Ba₂SrFe₂O₆ [#139] by r²SCAN+U -> highest phonon frequency 628 cm-1, highest longitudinal phonon frequency at gamma 611 cm-1, mean phonon frequency 274 cm-1, Debye temperature of the mean phonon frequency 526 K, widest phonon gap 0 cm-1, zero point energy 51.0 meV/atom
SmNiGa₂ [#65] by r2SCAN -> highest phonon frequency 306 cm-1, mean phonon frequency 148 cm-1, Debye temperature of the mean phonon frequency 284 K, widest phonon gap 0 cm-1, zero point energy 27.5 meV/atom, isochoric specific heat at 298 K 0.273 J/(g K)